Simulation summary

PBE+U gives Cu2InGaO4 (P-3m1) a bulk modulus B of 126 GPa.